Relaxed structures from a DFT study of interstitial O near the interface of amorphous Al2O3 on amorphous In3GaZn2O8

They can include metastable forms and reference structures, such as a clean host or a free molecule. Learned potentials proposed many of the starting structures, and made any amorphous part.

A periodic cell (Al52Ga10In30O159Zn20, charge -2), relaxed in HSE06:
271
Lattice="11 0 0 0 11 0 0 0 26.1985" pbc="T T T"
O 7.536 9.459 0.231
O 0.315 10.041 0.202
In 8.228 3.51 0.394
In 2.59 3.759 0.64
O 5.567 7.226 0.673
Zn 6.901 0.203 0.774
Zn 3.563 0.332 0.759
Ga 5.76 5.339 1.034
In 9.382 9.081 1.047
O 5.981 3.153 1.106
O 9.262 5.126 1.069
In 3.474 7.47 1.087
O 1.31 7.704 1.132
O 3.889 5.228 1.409
In 0.095 6.012 1.364
Zn 0.059 2.421 1.581
O 9.187 2.246 1.708
O 3.263 9.669 1.749
O 3.306 2.027 1.921
Zn 1.324 9.687 1.934
O 1.068 3.971 2.252
O 5.87 0.11 2.439
O 9.463 7.491 2.395
O 0.87 0.8 2.564
O 8.87 10.474 2.585
Zn 8.484 5.717 2.74
In 5.371 2.116 2.761
O 6.538 5.648 2.764
O 3.922 7.267 3.144
Zn 4.156 5.164 3.412
Ga 10.342 0.086 3.484
Ga 2.354 1.533 3.476
Zn 8.89 2.696 3.539
O 0.581 6.496 3.597
O 0.266 9.439 3.634
In 4.274 9.439 3.571
O 7.172 1.953 3.949
O 9.457 4.475 4.038
Ga 10.214 7.73 4.099
O 4.754 3.493 4.173
O 6.142 8.931 4.217
In 7.276 10.695 4.159
O 3.524 0.334 4.293
In 0.667 4.435 4.29
Zn 2.326 7.09 4.281
O 10.037 1.455 4.62
In 6.451 6.899 4.582
O 2.691 5.255 4.821
O 1.777 2.574 4.887
O 8.555 7.136 4.991
O 2.946 8.687 5.225
Zn 1.194 9.485 5.388
In 6.318 2.874 5.62
O 8.814 10.168 5.624
O 6.88 4.986 5.679
O 10.845 8.095 5.881
Zn 4.34 0.5 6.043
O 6.363 0.504 6.003
In 8.983 4.951 6.07
In 3.113 3.888 6.236
O 5.172 6.918 6.248
O 0.142 4.861 6.271
In 9.167 1.042 6.506
Zn 1.168 1.603 6.544
O 4.514 2.387 6.61
O 8.117 2.938 6.763
In 8.895 8.396 6.845
O 1.161 10.661 6.871
Zn 0.383 6.577 7.058
In 3.904 8.239 7.106
Zn 5.879 5.466 7.309
O 10.6 2.067 7.494
O 9.359 6.397 7.631
O 4.343 10.264 7.576
O 2.127 2.834 7.774
O 1.795 7.759 7.854
O 7.186 8.729 7.969
In 6.461 10.753 8.01
O 4.176 4.709 8.059
Ga 0.936 9.469 8.224
O 8.379 0.562 8.429
In 4.012 2.512 8.705
O 10.19 9.11 8.759
O 5.981 1.726 8.945
In 7.801 2.793 8.88
O 6.832 4.826 8.913
In 0.359 3.011 9.146
O 4.402 7.995 9.188
Zn 8.65 5.595 9.263
O 9.447 3.853 9.726
Zn 2.229 7.516 9.818
O 1.829 9.619 9.835
In 3.977 10.046 9.841
O 3.311 0.987 9.909
In 6.555 8.132 9.877
In 4.77 5.226 10.027
In 9.269 0.136 10.234
O 6.09 10.163 10.153
O 10.933 1.274 10.311
Ga 10.127 8.087 10.347
O 1.771 3.823 10.419
O 8.489 7.21 10.398
O 0.484 6.928 10.638
Zn 1.594 0.45 10.677
O 4.561 3.269 10.694
Zn 5.943 1.663 10.94
O 7.987 1.721 10.931
O 3.174 6.338 11.024
O 5.983 6.485 11.122
O 9.84 9.554 11.513
Ga 2.951 2.921 11.623
In 1.369 5.384 11.894
O 3.71 9.508 11.986
In 9.18 2.966 12.063
Zn 7.851 6.466 12.171
O 2.12 1.416 12.293
In 4.468 7.439 12.309
O 10.85 3.982 12.524
O 5.34 1.198 12.676
O 7.965 4.613 12.657
O 6.217 8.526 12.67
Zn 5.483 10.308 12.765
O 2.928 4.246 12.872
Ga 9.917 9.039 13.323
O 10.082 1.47 13.406
O 8.685 7.666 13.462
Ga 0.911 1.505 13.659
In 2.458 9.43 13.654
O 0.598 8.421 13.769
O 0.844 5.758 13.973
O 3.371 7.527 13.987
O 5.586 3.8 14.115
Ga 5.898 1.958 14.238
Al 7.312 4.216 14.233
O 7.715 2.449 14.345
Al 0.079 4.231 14.252
Zn 3.775 4.287 14.547
O 1.397 10.976 14.534
In 7.111 8.538 14.576
O 6.287 10.471 14.633
O 1.189 2.955 14.757
O 9.388 9.996 14.816
Al 0.708 7.122 14.996
In 9.159 1.203 15.33
O 9.676 4.452 15.301
O 7.325 5.695 15.278
O 3.037 9.358 15.713
Al 3.621 7.62 15.847
O 4.045 5.785 15.901
O 10.142 7.279 15.867
O 5.595 7.696 15.851
O 5.284 1.55 15.977
Al 8.956 5.943 16.032
O 1.908 6.859 16.223
Al 6.134 0.014 16.284
Al 9.703 9.001 16.288
Al 1.821 10.52 16.251
Al 5.794 5.899 16.37
O 3.178 3.49 16.459
O 10.622 2.05 16.613
Al 1.405 2.632 16.579
O 8.016 8.533 16.59
O 7.801 0.382 16.74
Al 2.466 5.189 16.754
O 2.161 1.089 16.879
O 0.268 9.707 16.86
O 5.824 4.239 16.981
O 0.772 4.349 17.003
Al 9.93 3.67 17.144
Al 4.769 2.776 17.23
O 8.357 2.834 17.314
O 5.429 9.813 17.344
Al 6.488 8.297 17.488
O 8.862 5.195 17.621
O 6.527 6.524 17.888
O 3.802 7.759 17.853
Al 7.274 4.069 18.05
Al 7.787 1.359 18.247
Al 4.049 9.406 18.347
O 2.529 10.211 18.264
O 6.384 2.572 18.535
O 2.554 5.32 18.499
O 4.107 1.794 18.633
Al 0.747 9.603 18.601
O 1.412 2.583 18.726
Al 2.45 1.077 18.772
Al 2.641 6.996 18.944
O 10.209 3.549 19.045
O 6.582 0.306 19.146
Al 1.074 4.384 19.059
O 1.235 8.005 19.122
O 10.061 9.132 19.215
O 9.208 1.001 19.314
O 6.741 8.511 19.26
O 0.627 0.227 19.366
Al 10.792 1.901 19.425
O 0.025 5.788 19.427
Al 7.143 6.747 19.586
Al 5.511 1.654 19.775
O 7.442 4.752 19.765
Al 9.375 5.074 19.769
Al 10.575 7.47 19.876
O 8.859 6.829 19.952
O 4.452 9.39 20.142
Al 9.425 10.457 20.197
Al 6.36 9.948 20.292
O 3.368 6.806 20.536
O 2.736 0.838 20.65
O 1.798 4.293 20.873
O 5.894 6.398 20.858
O 5.963 2.877 21.09
O 7.958 10.237 21.089
Al 1.058 0.203 21.195
O 0.331 1.907 21.178
O 5.403 0.484 21.265
Al 6.151 4.66 21.302
Al 4.775 7.788 21.262
Al 3.691 10.548 21.422
O 9.733 4.665 21.518
O 2.007 9.695 21.541
Al 2.89 5.491 21.608
O 0.061 7.431 21.592
O 10.46 10.466 21.62
O 6.111 8.835 21.949
Al 1.307 3.045 22.017
O 4.306 4.606 22.232
Al 6.44 1.667 22.348
Al 0.015 5.739 22.404
Al 1.633 8.107 22.357
O 3.59 8.154 22.603
Al 7.526 9.592 22.639
O 8.121 2.298 22.721
O 7.155 4.875 22.843
O 1.784 6.258 22.753
Al 8.8 4.113 22.923
O 2.675 2.447 23.06
O 0.501 3.991 23.247
Al 10.49 10.08 23.318
O 3.904 10.893 23.26
O 8.979 8.96 23.431
O 6.89 0.077 23.497
O 0.945 0.392 23.478
Al 4.088 3.411 23.514
O 5.515 2.375 23.726
O 9.758 5.893 23.698
Al 2.578 0.848 23.842
O 0.68 8.777 23.842
Al 6.553 5.775 24.247
O 4.976 6.392 24.242
Al 4.09 7.85 24.218
Al 8.571 1.58 24.275
Al 9.244 7.423 24.333
Al 5.321 10.759 24.305
O 9.78 0.329 24.552
O 9.301 3.377 24.61
O 7.534 7.173 24.779
O 5.311 9.073 24.812
Al 0.057 3.808 24.913
Al 0.49 0.577 25.327
O 3.991 3.386 25.317
O 2.765 8.02 25.353
O 2.319 0.605 25.54
O 7.427 1.769 25.637
Al 5.627 2.499 25.588
Al 0.962 8.392 25.589
O 6.662 4.713 25.658
O 5.15 0.7 25.822
O 0.409 2.298 25.834
O 10.217 7.732 25.782
Al 6.505 8.211 25.789
O 1.006 4.898 25.935

A periodic cell (Al52Ga10In30O159Zn20, charge +1, net moment 1 μB), relaxed in HSE06:
271
Lattice="11 0 0 0 11 0 0 0 26.1985" pbc="T T T"
O 0.38 10.065 0.232
O 7.563 9.492 0.256
In 8.237 3.554 0.479
In 2.634 3.74 0.672
O 5.558 7.233 0.684
Zn 3.629 0.317 0.778
Zn 6.98 0.254 0.788
O 6.018 3.157 1.136
O 9.3 5.169 1.093
Ga 5.768 5.352 1.079
In 3.477 7.465 1.112
In 9.409 9.106 1.075
O 1.327 7.713 1.166
O 3.904 5.225 1.435
In 0.148 6.001 1.445
Zn 0.095 2.419 1.631
O 9.224 2.265 1.737
O 3.283 9.666 1.769
O 3.326 2.016 1.927
Zn 1.345 9.703 1.976
O 1.101 3.964 2.307
O 5.902 0.123 2.418
O 9.459 7.528 2.425
O 0.886 0.797 2.617
O 8.895 10.527 2.567
In 5.382 2.115 2.775
O 6.561 5.657 2.784
Zn 8.501 5.761 2.759
O 3.908 7.245 3.181
Zn 4.103 5.154 3.437
Ga 10.349 0.083 3.532
Ga 2.386 1.533 3.492
Zn 8.903 2.699 3.563
O 0.563 6.487 3.636
In 4.238 9.416 3.607
O 0.268 9.436 3.659
O 7.183 1.958 3.971
O 9.462 4.48 4.055
Ga 10.202 7.744 4.12
In 7.264 10.654 4.077
O 4.731 3.489 4.179
O 6.11 8.928 4.239
O 3.593 0.357 4.296
In 0.65 4.423 4.334
Zn 2.307 7.086 4.317
In 6.411 6.891 4.588
O 10.047 1.454 4.685
O 1.777 2.552 4.913
O 2.653 5.248 4.866
O 8.533 7.096 4.998
O 2.913 8.701 5.243
Zn 1.156 9.472 5.426
O 8.825 10.079 5.501
In 6.305 2.919 5.607
O 6.842 4.992 5.7
O 10.829 8.063 5.904
Zn 4.411 0.504 6.039
O 6.493 0.528 6.037
In 8.948 5 6.055
In 3.093 3.862 6.253
O 0.113 4.78 6.349
O 5.135 6.91 6.261
In 8.905 0.971 6.381
Zn 1.139 1.551 6.495
O 4.516 2.379 6.616
O 8.143 2.962 6.747
In 8.873 8.376 6.831
O 1.066 10.668 6.897
Zn 0.367 6.542 7.08
In 3.882 8.246 7.112
Zn 5.833 5.466 7.327
O 10.484 2.054 7.451
O 9.345 6.4 7.641
O 4.351 10.272 7.561
O 2.059 2.769 7.768
O 1.769 7.757 7.856
O 7.175 8.722 7.956
In 6.444 10.734 8.04
O 4.137 4.671 8.08
Ga 0.904 9.457 8.247
O 8.387 0.544 8.371
In 4.002 2.5 8.702
In 7.781 2.779 8.847
O 10.158 9.118 8.788
O 5.973 1.709 8.921
O 6.81 4.805 8.913
In 0.388 3.109 9.144
O 4.381 8.004 9.191
Zn 8.619 5.588 9.254
O 9.453 3.836 9.666
Zn 2.233 7.496 9.807
O 1.837 9.604 9.834
O 3.347 0.991 9.941
O 10.983 1.191 9.94
In 6.548 8.117 9.852
In 3.975 10.035 9.859
In 4.766 5.197 10.047
In 9.292 0.088 10.173
O 6.09 10.152 10.164
Ga 10.117 8.056 10.347
O 1.823 3.831 10.396
O 8.474 7.194 10.398
Zn 1.588 0.442 10.598
O 0.481 6.902 10.617
O 4.577 3.246 10.705
Zn 5.939 1.589 10.898
O 7.996 1.675 10.85
O 3.17 6.326 11.039
O 5.964 6.501 11.105
O 9.831 9.535 11.507
Ga 2.96 2.867 11.595
In 1.367 5.366 11.868
In 9.09 2.982 11.983
O 3.715 9.518 12.007
O 2.03 1.4 12.227
Zn 7.806 6.459 12.155
In 4.457 7.458 12.291
O 10.79 3.975 12.392
O 7.858 4.587 12.575
O 5.336 1.203 12.656
O 6.201 8.514 12.709
Zn 5.492 10.31 12.817
O 2.867 4.175 12.863
O 9.996 1.371 13.239
Ga 9.884 9.001 13.302
O 8.663 7.618 13.489
Ga 0.812 1.452 13.57
In 2.428 9.41 13.632
O 0.577 8.386 13.728
O 0.805 5.694 13.967
O 3.372 7.495 13.992
Al 10.896 4.232 14.123
Ga 5.886 2.056 14.156
O 5.646 3.892 14.229
O 7.709 2.435 14.335
Al 7.473 4.255 14.269
Zn 3.818 4.494 14.404
O 1.336 10.957 14.499
In 7.076 8.482 14.6
O 0.868 2.892 14.706
O 6.336 10.441 14.661
O 9.397 9.961 14.82
O 9.364 4.53 14.946
Al 0.683 7.093 14.944
In 9.104 1.096 15.18
O 7.221 5.732 15.339
O 3.005 9.366 15.689
O 10.141 7.256 15.847
Al 3.591 7.623 15.849
O 5.24 1.582 15.857
O 4.008 5.77 15.929
Al 8.917 5.96 15.935
O 5.569 7.681 15.943
O 1.87 6.866 16.191
Al 1.759 10.513 16.221
Al 6.116 0.07 16.269
O 2.961 3.524 16.253
Al 9.712 8.965 16.291
Al 5.727 5.86 16.412
Al 1.141 2.664 16.475
O 10.294 2.118 16.647
O 8.024 8.498 16.611
Al 2.328 5.19 16.702
O 7.791 0.451 16.757
O 1.895 1.132 16.842
Al 4.502 2.855 16.901
O 0.239 9.704 16.909
O 0.603 4.334 17.025
O 5.696 4.173 17.205
Al 9.709 3.588 17.448
O 5.448 9.855 17.362
O 8.822 5.156 17.501
Al 6.484 8.289 17.487
O 7.99 2.903 17.903
O 3.807 7.77 17.854
O 6.566 6.43 17.972
Al 7.189 4.462 18.166
O 2.531 10.259 18.159
Al 7.886 1.232 18.339
O 4.104 1.865 18.277
Al 4.038 9.429 18.315
O 2.508 5.319 18.449
Al 2.438 1.113 18.646
Al 0.798 9.631 18.645
O 1.383 2.597 18.791
Al 2.683 6.976 18.953
O 6.435 0.576 19.116
Al 1.075 4.393 19.094
O 10.171 3.532 19.215
O 1.311 8.027 19.168
O 6.796 8.584 19.234
O 10.14 9.129 19.282
O 9.31 0.913 19.353
O 0.759 0.228 19.541
O 0.021 5.786 19.464
Al 10.859 1.888 19.559
Al 7.218 6.862 19.686
Al 4.963 1.479 19.799
O 7.517 4.894 19.876
Al 10.662 7.481 19.927
Al 9.415 5.106 19.99
O 8.929 6.892 20.054
O 4.495 9.432 20.115
O 5.495 3.147 20.174
O 3.273 0.892 20.338
Al 6.358 10.044 20.274
Al 9.47 10.395 20.264
O 3.439 6.805 20.536
O 1.844 4.339 20.912
O 5.955 6.512 20.922
O 7.95 10.284 21.062
O 6.478 3.006 21.234
O 5.523 0.544 21.333
O 0.453 1.928 21.278
Al 4.795 7.847 21.274
Al 0.958 0.211 21.44
Al 6.187 4.8 21.398
Al 3.776 10.562 21.452
Al 2.969 5.515 21.641
O 0.159 7.462 21.64
O 2.081 9.849 21.561
O 9.835 4.686 21.659
O 10.405 10.451 21.739
O 6.107 8.915 21.93
Al 1.377 3.125 22.099
O 4.41 4.609 22.233
Al 6.596 1.605 22.431
Al 1.699 8.177 22.403
Al 0.117 5.788 22.53
O 3.61 8.249 22.602
Al 7.535 9.61 22.636
O 8.235 2.323 22.826
O 1.891 6.31 22.802
O 7.228 4.972 22.919
O 2.778 2.456 23.02
Al 8.851 4.185 23.048
O 3.967 10.935 23.263
O 1.016 0.449 23.436
O 0.623 4.055 23.352
Al 10.446 10.041 23.433
O 6.939 0.067 23.525
Al 4.175 3.425 23.536
O 8.962 8.948 23.457
O 5.599 2.391 23.727
O 9.818 5.928 23.781
Al 2.651 0.886 23.864
O 0.73 8.835 23.872
O 4.977 6.416 24.193
Al 4.104 7.879 24.232
Al 6.555 5.816 24.318
Al 5.367 10.773 24.336
Al 8.71 1.662 24.384
Al 9.23 7.43 24.408
O 9.864 0.344 24.615
O 9.386 3.426 24.702
O 5.332 9.088 24.828
O 7.538 7.193 24.86
Al 0.133 3.844 25.005
O 4.036 3.382 25.323
Al 0.574 0.588 25.375
O 2.783 8.036 25.369
O 2.385 0.597 25.541
Al 5.683 2.521 25.608
Al 0.996 8.415 25.634
O 7.493 1.801 25.674
O 6.661 4.723 25.695
O 5.2 0.727 25.832
O 10.239 7.804 25.797
Al 6.513 8.253 25.849
O 0.499 2.311 25.879
O 1.074 4.931 26.011

A periodic cell (Al52Ga10In30O159Zn20, charge -1, net moment 1 μB), relaxed in HSE06:
271
Lattice="11 0 0 0 11 0 0 0 26.1985" pbc="T T T"
O 7.548 9.491 0.218
O 0.341 10.064 0.194
In 8.213 3.514 0.425
In 2.617 3.757 0.652
O 5.559 7.274 0.675
Zn 6.925 0.231 0.776
Zn 3.586 0.326 0.751
Ga 5.77 5.4 1.043
O 6.008 3.119 1.084
O 9.293 5.115 1.079
In 3.46 7.484 1.091
O 1.296 7.714 1.131
In 9.38 9.087 1.062
O 3.908 5.237 1.409
In 0.12 6 1.4
Zn 0.066 2.419 1.587
O 9.193 2.236 1.707
O 3.267 9.672 1.748
O 3.317 2.02 1.914
Zn 1.328 9.708 1.936
O 1.085 3.962 2.265
O 5.877 0.111 2.427
O 9.466 7.492 2.402
O 0.876 0.797 2.567
O 8.876 10.478 2.587
Zn 8.497 5.72 2.741
In 5.383 2.117 2.753
O 6.55 5.664 2.765
O 3.912 7.265 3.145
Zn 4.154 5.164 3.414
Ga 10.348 0.082 3.491
Ga 2.365 1.53 3.472
Zn 8.899 2.689 3.54
O 0.584 6.488 3.606
O 0.272 9.435 3.638
In 4.271 9.432 3.576
O 7.181 1.947 3.949
O 9.462 4.469 4.04
Ga 10.219 7.729 4.105
O 4.763 3.491 4.162
O 6.142 8.925 4.213
In 7.273 10.689 4.154
O 3.525 0.326 4.294
In 0.671 4.422 4.302
Zn 2.328 7.086 4.296
O 10.051 1.456 4.623
In 6.454 6.898 4.596
O 2.696 5.25 4.829
O 1.788 2.567 4.888
O 8.559 7.128 4.998
O 2.951 8.68 5.237
Zn 1.199 9.48 5.39
In 6.32 2.872 5.611
O 8.818 10.158 5.612
O 6.877 4.984 5.686
O 10.85 8.088 5.887
Zn 4.338 0.5 6.045
O 6.357 0.492 5.999
In 8.983 4.951 6.066
In 3.115 3.881 6.24
O 0.144 4.847 6.282
O 5.177 6.919 6.267
In 9.165 1.032 6.495
Zn 1.169 1.587 6.529
O 4.522 2.39 6.61
O 8.118 2.931 6.758
In 8.895 8.391 6.843
O 1.166 10.65 6.876
Zn 0.387 6.567 7.06
In 3.902 8.237 7.122
Zn 5.871 5.454 7.316
O 10.604 2.042 7.492
O 9.361 6.389 7.635
O 4.33 10.267 7.592
O 2.132 2.815 7.768
O 1.796 7.746 7.867
O 7.186 8.722 7.972
In 6.452 10.742 8.005
O 4.173 4.702 8.082
Ga 0.941 9.454 8.225
O 8.373 0.544 8.41
In 4.015 2.511 8.709
O 10.192 9.104 8.765
O 5.965 1.704 8.949
In 7.783 2.763 8.861
O 6.827 4.803 8.922
In 0.377 2.994 9.123
Zn 8.64 5.575 9.249
O 4.383 7.999 9.216
O 9.444 3.825 9.722
Zn 2.247 7.494 9.826
O 1.829 9.621 9.84
In 6.557 8.133 9.879
In 3.971 10.065 9.852
O 3.294 1.014 9.95
In 4.789 5.211 10.047
In 9.266 0.096 10.208
O 6.082 10.159 10.155
O 10.903 1.284 10.328
Ga 10.135 8.049 10.332
O 1.784 3.784 10.419
O 8.49 7.185 10.391
O 0.5 6.902 10.645
Zn 1.56 0.434 10.675
O 4.58 3.259 10.714
O 7.97 1.681 10.899
Zn 5.947 1.655 10.962
O 3.182 6.311 11.057
O 5.989 6.495 11.137
O 9.835 9.517 11.498
Ga 2.962 2.855 11.604
In 9.223 2.965 11.9
In 1.382 5.339 11.899
O 3.699 9.525 12.007
Zn 7.848 6.397 12.146
O 2.111 1.37 12.307
In 4.463 7.467 12.3
O 10.854 3.958 12.494
O 7.981 4.544 12.615
O 5.335 1.233 12.725
O 6.191 8.56 12.695
Zn 5.464 10.342 12.831
O 2.893 4.157 12.893
O 10.047 1.409 13.3
Ga 9.899 8.971 13.287
O 8.663 7.608 13.449
Ga 0.869 1.479 13.623
In 2.43 9.424 13.647
O 0.588 8.376 13.739
O 0.819 5.689 14.01
O 3.37 7.513 13.997
O 5.675 3.885 14.148
Al 10.949 4.208 14.229
Ga 5.883 2.038 14.272
Al 7.502 4.213 14.28
O 7.7 2.412 14.448
Zn 3.837 4.386 14.472
O 1.32 10.944 14.528
In 7.102 8.509 14.57
O 6.305 10.448 14.685
O 0.975 2.892 14.793
O 9.353 9.919 14.792
Al 0.693 7.094 14.97
O 9.424 4.464 15.116
In 9.157 1.09 15.185
O 7.271 5.783 15.243
O 3.011 9.367 15.709
O 10.14 7.254 15.849
O 4.015 5.762 15.922
Al 3.584 7.621 15.853
O 5.564 7.695 15.9
O 5.254 1.561 16.005
Al 8.907 5.976 15.987
O 1.883 6.863 16.212
Al 1.759 10.504 16.243
Al 6.15 0.05 16.31
Al 5.764 5.898 16.302
Al 9.678 8.956 16.285
O 3.045 3.487 16.438
Al 1.204 2.636 16.595
O 8.002 8.43 16.608
O 7.87 0.352 16.724
O 10.347 2.087 16.675
O 5.905 4.101 16.699
Al 2.361 5.175 16.725
O 1.957 1.093 16.885
O 0.212 9.692 16.871
O 0.623 4.352 17
Al 4.54 2.769 17.198
Al 9.713 3.635 17.331
O 5.462 9.845 17.384
Al 6.442 8.255 17.479
O 8.779 5.19 17.555
O 8.053 2.888 17.762
O 3.802 7.777 17.838
O 6.467 6.364 17.943
Al 8.001 1.234 18.235
Al 7.099 4.338 18.174
O 2.477 10.197 18.202
Al 4.019 9.445 18.299
O 4.061 1.582 18.528
O 2.485 5.332 18.466
O 5.508 3.501 18.648
Al 0.735 9.599 18.608
O 1.362 2.6 18.735
Al 2.363 1.037 18.769
Al 2.644 6.999 18.925
O 6.573 0.658 19.059
O 10.156 3.549 19.136
Al 1.034 4.402 19.074
O 1.234 7.997 19.118
O 6.727 8.543 19.223
O 10.07 9.119 19.236
O 9.302 0.935 19.347
O 0.664 0.226 19.411
O 10.977 5.788 19.436
Al 10.812 1.913 19.515
Al 5.388 1.844 19.733
Al 7.148 6.808 19.662
O 7.486 4.824 19.887
Al 9.363 5.093 19.905
Al 10.593 7.471 19.897
O 8.862 6.873 19.998
O 4.441 9.453 20.083
Al 6.305 10.074 20.219
Al 9.463 10.413 20.237
O 3.379 6.821 20.511
O 2.724 0.891 20.664
O 1.794 4.316 20.875
O 5.894 6.457 20.899
O 7.919 10.292 21.002
O 6.017 2.913 21.063
O 5.395 0.539 21.168
O 0.331 1.929 21.237
Al 4.76 7.837 21.249
Al 1.07 0.223 21.276
Al 6.131 4.707 21.337
Al 3.696 10.598 21.392
O 2.029 9.707 21.527
O 9.766 4.682 21.595
Al 2.901 5.516 21.599
O 0.084 7.435 21.607
O 10.462 10.465 21.651
O 6.081 8.912 21.886
Al 1.321 3.081 22.048
O 4.325 4.619 22.205
Al 6.466 1.686 22.325
Al 1.651 8.132 22.366
Al 0.045 5.763 22.473
O 3.598 8.162 22.602
Al 7.51 9.627 22.574
O 8.142 2.328 22.727
O 1.817 6.28 22.766
O 7.149 4.902 22.875
Al 8.794 4.147 22.972
O 2.701 2.485 23.061
O 3.93 10.93 23.217
O 0.544 4.033 23.289
Al 10.48 10.08 23.343
O 6.873 0.098 23.429
O 0.986 0.41 23.438
O 8.953 8.984 23.388
Al 4.109 3.449 23.523
O 5.535 2.407 23.7
O 9.76 5.928 23.734
Al 2.613 0.88 23.83
O 0.682 8.797 23.842
Al 4.083 7.84 24.222
Al 8.621 1.627 24.28
Al 6.545 5.8 24.279
O 4.948 6.367 24.255
Al 9.219 7.462 24.334
Al 5.33 10.757 24.274
O 9.813 0.351 24.54
O 9.324 3.399 24.627
O 7.513 7.215 24.771
O 5.311 9.075 24.78
Al 0.079 3.826 24.947
Al 0.527 0.588 25.323
O 4.016 3.39 25.319
O 2.759 8.034 25.352
O 2.35 0.616 25.52
O 7.447 1.774 25.611
Al 5.636 2.478 25.575
Al 0.956 8.41 25.597
O 6.693 4.772 25.703
O 5.163 0.691 25.79
O 0.434 2.304 25.838
O 10.196 7.79 25.77
Al 6.503 8.255 25.793
O 1.035 4.911 25.962
